At the DD-r²SCAN level, Ti on Si's site next to interstitial H in beta-Si3N4 (P63/m) (in its lowest form at each charge) (remark: not checked against measurements) shows a defect relaxation volume for q = 0 of 10.4 Å³. At the HSE06 level, Rh on Mg's site in MgO (Fm-3m) (charge -1, spin 1, about Oh symmetry, nucleus: Mg with 6 O at 1.97 to 2.12 Å, 4.25 Å from the atom with the most spin, mean of 6 alike) (remark: the isotropic part lacks core polarization) shows an A$_{iso}$(²⁵Mg) of -2.07 MHz and an anisotropic ²⁵Mg hyperfine coupling constant b (A∥ = a + 2b) of -0.19 MHz. At the PBEsol level, palladium diffusing interstitially in θ-Al$_2$O$_3$ (C2/m) (path: the lowest for long-range travel along one line, charge +2) (remark: not checked against measurements) shows an activation barrier for hopping of 1.05 eV. At the r²SCAN+rVV10 level, the ligand transfer F* + TiCl4 → Cl* + TiFCl3, which hands Cl to a top Al atom (originally bonded to 5 F; already with 1 Cl in place of as many F) on α-AlF$_3$(01$\bar{1}$2) (CN = 5 site) (1.92 nm² cell) shows a ΔZPE of adsorption before reaction of 0.04 eV. At the r²SCAN+rVV10 level, the AcBbA BcCaB → AcBbA CaAbC slide of an α-In$_2$Se$_3$-type In$_2$S$_3$ bilayer, upper layer fourfold side down, lower fourfold side up (at +4% biaxial strain, sites lettered from the bottom, anions in capitals) (remark: this method missed its lab check) shows a shear domain wall width (Frenkel-Kontorova model) of 2.89 nm. At the transition-state theory on HSE06-D3(BJ)//r²SCAN+rVV10 level, the reaction C2H2(g) → C2H2* (addition to dangling bonds; one C atom bonds to each site) at the two atoms of one dimer (bare Ge and bare Ge) on Ge(001)-(2×1) with all other surface sites capped by Cl (2.56 nm² cell) (remark: r2SCAN+rVV10 missed its lab check on barriers) shows a log10(k/s⁻¹) from the adsorbed state at 300 °C of 9.4, a log10(k/s⁻¹) from the adsorbed state at 400 °C of 9.8 and a log10(k/s⁻¹) from the adsorbed state at 500 °C of 10.1. At the r2SCAN level, an O atom (bonded to 1 In, 1 Ga and 1 Zn; 2.93 Å from the defect) at an O vacancy with one H 2.4 Å away (charge -1; as H on metal; the missing O was bonded to 1 In, 1 Ga and 2 Zn; the metals nearest to the vacant site are Zn at 1.5 Å, Zn at 1.6 Å, In at 2.0 Å, Ga at 3.0 Å and Ga at 3.6 Å) in In-Ga-Zn oxide (amorphous, 1:1:2 metal atomic ratio) (remark: not checked against measurements; a learned potential made the glass; it may ionize in a larger cell; metals trap two of the electrons, and in HSE06 such forms are almost never as stable as charge +1; includes a lasting rearrangement of the glass; without the cell's charged background, about 0.2 eV higher per unit of positive charge; with the core hole its sign may differ) shows an initial-state contribution to the O 1s binding energy shift from the average over O atoms in the defect-free film of -0.43 eV and a defect-induced initial-state shift in the O 1s binding energy of the same atom of 0.29 eV. At the RPBE//rev-vdW-DF2 level, CH$_3$CH$_2$OH on Ru(0001) precovered with C8H12 (1,5-cyclooctadiene) at 1.3 per nm² (1.59 nm² cell, cod: 1,5-cyclooctadiene) (remark: the same calculation in rev-vdW-DF2 missed its lab check on clean surfaces) shows an adsorption energy E$_{ads}$ (negative = bound) of 0.17 eV. According to LDA, monolayer Ga$_2$SeTe$_2$ in the α-In$_2$Se$_3$ structure with atomic sequence Se–Ga–Te–Ga–Te from bottom to top (the polar form is the one with its fourfold metal below, in a form with the polarity reversed, on its own relaxed lattice) (remark: not checked against measurements; rough, as the gap is nearly or fully closed; the gap closes away from the polar form, so it's sensitive to the k-mesh) has an E − E$_{polar}$ of 57.94 meV per 5-atom cell. According to r²SCAN+rVV10, W(110) with 10.6 Cl atoms per nm² coadsorbed with a pre-existing (2×1) half monolayer of O in three-fold hollow sites (1.13 nm² cell) (remark: a rebuilt layer, which a real surface needn't reach) has a mean net atomic charge (Bader) of added Cl with 1 W neighbours of -0.48 e and an average Cl-W distance for added Cl with 1 bonded W neighbors of 2.318 Å. At the HSE06 level, a calcium–silicon defect pair (CaZr–SiZr) in monoclinic ZrO$_2$ (P2$_1$/c) (charge -1, spin 1/2, about C1 symmetry, nucleus: O with 3 Zr at 2.03 to 2.14 Å, 2.73 Å from the atom with the most spin) (remark: this charge is never the stable one) shows a ¹⁷O isotropic hyperfine coupling constant of -6.03 MHz, a ¹⁷O dipolar hyperfine coupling T (A∥ = a$_{iso}$ + 2T) of -4.74 MHz, an eQV_zz/h at the ¹⁷O nucleus of -0.53 MHz, a quadrupolar asymmetry parameter η$_Q$ of 0.36, a spin density integrated over the atom's Voronoi cell of 0.027 electrons and an atomic s spin population ρ$_s$ (PAW sphere) of 0.001 electrons. According to RPBE//rev-vdW-DF2, the dissociation of adsorbed HCHO into adsorbed CH$_2$ and O on Mo(110) with 2.3 preadsorbed Cp ligands per nm² (1.75 nm² cell) (remark: any barrier to entering the layer is left out) has an apparent activation energy relative to the gas-phase reactant of -0.83 eV. According to r²SCAN+rVV10, the Ru/o-ZrO$_2$/Ru stack in short circuit ((111)-oriented Pca2_1 film, (0001)-oriented metal) (6 cation planes thick, hcp Ru strained to fit the film, abrupt single-domain model, polarization counted from cubic fluorite, with 1 O added for each outermost cation at its top interface, polarized away from the top interface) (remark: not checked against measurements) has a top-contact Schottky barrier for electrons minus that of the stoichiometric contact of 0.86 eV. According to LC-ωPBE-D3(BJ)/SMD//B3LYP-D4, the aqueous cleavage of the Si-Si bond of SiH(OSiH3)(SiH3)-SiH3 (a cluster model of silicon's native oxide) by acid hydrolysis with H3O⁺ (3 further explicit waters, etchant at 1 mol/L, an alternative to the lowest path found, associative path) (remark: this method missed its lab check; probably too high, as the hydronium must stay beside the bond) has a Gibbs free energy barrier at 25 °C (largest rise from the reactants or any preceding minimum) of 187.3 kJ mol⁻¹. At the r²SCAN+rVV10 level, the etch reaction GaF3(s) + NMe3(g) → GaF3(NMe3)(g) of crystalline GaF$_3$ (R-3c) shows an overall reaction energy per removed atom of 0.89 eV. According to r2SCAN, diffusion of the Si self-interstitial along the coincidence interface of tetragonal WSi2(110) with Ta-terminated WC-type TaN(0001) (matched at 4:9 surface cells, rotated by 0.2°, TaN strained by 3.1% and 2.3%) (remark: this method missed its lab check; an idealized interface) has a migration barrier in the easiest direction minus the bulk's, plus the segregation energy of -2.06 eV. According to LDA, a periodically repeated stack of (001)-oriented TiO$_2$ and GeO$_2$ layers on a common anatase lattice (2 and 1 cation planes in turn, stress-free, space group C2/c, the ideal anatase cell's axes a ≤ b, single domain at 0 K and fixed strain) (remark: the same calculation in r2SCAN+rVV10 missed its lab check) has an effective dielectric permittivity across the layers for a field swing of ±1 MV/cm of 15.1, a field-induced out-of-plane polarization at 1 MV/cm of 1.25 μC/cm² and a stored energy density U at 1 MV/cm along the stacking direction of 0.63 J/cm³. At the r2SCAN level, an O atom (neighbours Ga at 1.80 Å (which has 4 O), Ga at 1.98 Å (5 O), In at 2.29 Å (6 O); 2.59 Å from the defect) at an O vacancy holding one H (charge +1; as H on metal; the missing O was bonded to 1 In and 3 Ga; nearest metals Ga at 1.9 Å, Ga at 1.9 Å, Ga at 2.4 Å, In at 2.7 Å and Ga at 3.2 Å) in amorphous indium-gallium oxide (1:2 In:Ga) (remark: not checked against measurements; a learned potential made the glass; without the cell's charged background, about 0.2 eV higher per unit of positive charge; with the core hole its sign may differ) shows an initial-state contribution to the O 1s binding energy shift from the average over O atoms in the defect-free film of 0.31 eV and a defect-induced initial-state shift in the O 1s binding energy of the same atom of 0.50 eV. According to HSE06 ΔSCF on r²SCAN geometries, N on O's site next to interstitial H in rhombohedral LaAlO3 (R-3c) (charge 0, atom: N with 1 H at 1.01 Å, 2 Al at 1.96 Å and 4 La at 2.49 to 3.00 Å, part of the defect) (remark: such values missed their lab check) has a N 1s binding energy minus that of nitrogen substituting for oxygen in charge state -1 of 1.85 eV. At the rev-vdW-DF2 level, the saddle-point geometry for H migrating into the stepped Rh(211) surface (the most weakly bound atom of an adsorbed layer of 15.5 H atoms/nm² (11 per cell), with the others left on the surface, between its most stable site up to 2.15 Å deep and that 2.15 to 4.3 Å deep) shows a magnitude of the largest host-atom displacement from all H in the simulation cell of 0.15 Å and a lattice distortion energy of the host per cell, induced by all H atoms together of 0.57 eV. At the harmonic transition-state theory on rev-vdW-DF2 level, the elementary step SiBrN(CH$_3$)$_2$* + * → N(CH$_3$)$_2$* + SiBr* on Si-terminated Mo$_5$Si$_3$(110) (remark: this method missed its lab check on barriers) shows a 200 °C forward rate constant, log10(k/s⁻¹) of 2.4, a 300 °C forward rate constant, log10(k/s⁻¹) of 4.0, a 400 °C forward rate constant, log10(k/s⁻¹) of 5.1 and a log10 of the site-normalized backward rate constant in s⁻¹ at unit coverages, 300 °C of 1.9. According to LAK with a full core hole on r²SCAN geometries, an O atom (neighbours In at 2.11 Å (which has 5 O), In at 2.12 Å (6 O), In at 2.29 Å (5 O), In at 2.57 Å (6 O); 2.57 Å from the defect) at an O vacancy (charge 0; the missing O was bonded to 3 In; nearest metals In at 1.6 Å, In at 1.9 Å, In at 2.3 Å, In at 3.3 Å and In at 3.5 Å) in amorphous indium-gallium oxide (2:1 In:Ga) (1 eV broadening, energy scale calibrated to ZnO's measured peak) (remark: such values missed their lab check; a learned potential made the glass) has an O K-edge XANES onset energy at σ = 0.25 Mb of 531.02 eV, a centroid energy of the O K-edge absorption spectrum between 528 and 548 eV of 537.65 eV, an O K-edge XANES peak energy (peak 1 of 4) of 532.5 eV, an energy of the 2nd of 4 peaks in the O K-edge XANES of 534.2 eV, an energy position of peak 3 of 4 in the O K-edge absorption spectrum of 536.5 eV and a X-ray absorption peak energy E$_p$ (O K edge, 4th of 4 peaks) of 540.2 eV. According to LAK with a full core hole on r²SCAN geometries, an O atom (neighbours Ga at 1.85 Å (which has 4 O), Zn at 2.07 Å (5 O), In at 2.09 Å (5 O); 2.43 Å from the defect) at an O vacancy (charge +2; the missing O was bonded to 1 In and 2 Ga; nearest metals Ga at 2.4 Å, In at 2.5 Å, Ga at 2.5 Å, Zn at 2.9 Å and Zn at 3.3 Å) in In-Ga-Zn oxide (amorphous, 1:3:2 metal atomic ratio) (remark: such values missed their lab check; a learned potential made the glass) has an O K-edge XAS onset shift vs. the same atom in the defect-free structure of -0.98 eV and an O K-edge absorption centroid shift relative to the same atom without the defect of -0.04 eV. At the ωB97M-V//ωB97X-D3(BJ) level, the homogeneous gas-phase protolytic reaction between Hf(CH$_3$O)(OH)$_3$ and H$_2$O producing Hf(OH)$_4$ and CH$_3$OH shows an Eckart tunnelling correction κ for the highest-energy TS at 100 °C of 1, an Eckart tunnelling correction κ for the highest-energy TS at 200 °C of 1, an Eckart tunnelling correction κ for the highest-energy TS at 300 °C of 1 and an Eckart tunnelling correction κ for the highest-energy TS at 400 °C of 1.